Simulation summary

## clean C54-TiSi$_{2}$(001), Cl atom (bonded to Mo) of intact adsorbed MoOCl4, coverage 0.64 per nm²
RPBE ΔSCF on r2SCAN+rVV10 geometries results
remark: its lab check passed, but had no case like this; the thin slab distorts; the surface is metastable, as it has a lower form; partly dissociated, with a bond stretched by over 18%; at best metastable, as a reacted form is lower; a charge-transfer final state, so the main line may lie higher
Cl 2p3/2 BE (vs. E$_{F}$, one-point calibration to experiment): 197.11 eV

## GaAs (gallium arsenide), Ta$_{\mathrm{Ga}}$ center, charge 0, spin 1, about Td symmetry, nucleus: Ta with 4 As at 2.52 Å, part of the defect and with the most spin
PBEsol on HSE06 geometries results
remark: transition-metal guests' couplings missed their lab check; much of the isotropic part may be the PAW potential's error; the PAW potential made test molecules' isotropic parts too large; the orbital term is left out, and may be large; the isotropic part lacks core polarization
isotropic hyperfine coupling constant of ¹⁸¹Ta: -57.5 MHz

## diamond-cubic Ge (Fd-3m), B on Ge's site next to S on Ge's site, at the measured lattice, charge 0, spin 1/2, about Cs symmetry, nucleus: B with 1 S at 2.01 Å and 3 Ge at 2.13 to 2.18 Å, part of the defect, 4.16 Å from the atom with the most spin
DD-PBE0 on HSE06 geometries results
isotropic component of the boron-11 hyperfine interaction: -0.19 MHz
¹¹B anisotropic hyperfine constant b (A∥ = a + 2b): 1.28 MHz
boron-11 quadrupole coupling constant (QCC): 1.06 MHz
spin density integrated over the atom's Voronoi cell: 0.018 electrons

## (101)[010] symmetric tilt grain boundary in C11b MoSi2, pulled along its normal at 0 K with the lateral lattice held, 30-site bicrystal 3.2 Å across at its narrowest with boundaries 15 Å apart, 450 eV cutoff, strain counted from the clean bicrystal's length
r²SCAN results
bond length of the Si–Si neighbors most stretched under load at peak stress: 3.67 Å
R$_{void}$,max at the highest stress, to the nearest nuclear center: 2.2 Å
greatest lateral slip between neighboring atoms at the critical strain (peak stress): 0.1 Å